BEEF-vdW predicts that a slab model of the (110) surface of V2Mo (approx. thickness 11 Å, Nb instead of the outermost V) has a work function Φ of 4.82 eV.
DFT-PBEsol gives the (010) surface of Ag4SiSe4 (Cm) (4.4 Å film) a work function Φ of 5.32 eV.
DFT-PBEsol gives a (010)-oriented Au5Cu surface (Amm2) (slab thickness = 4.3 Å) a work function Φ of 5.18 eV.
HSE12s predicts that the (100) surface of ZrNbGa (I4/mmm) (9.6 Å film) has a work function Φ of 3.71 eV.